When Ba2TaPt4Si3 (P-4m2) is calculated with r2SCAN meta-GGA, the N(E) within ~0.2 eV of E_F is 0.566 states/eV per atom, the G_Hill is 42.77 GPa, the VRH-averaged elastic modulus E is 114.3 GPa, the elastic modulus C11 is 180.5 GPa, the elastic modulus C12 is 93.22 GPa and the elastic modulus C13 is 88.58 GPa. We ran DFT (PBEsol) on Zr3W3C5 (zirconium tungsten carbide) (Cm) ((001) plane strained biaxially by +1%) and found that its atomic volume is 12.4 Å³ per atom.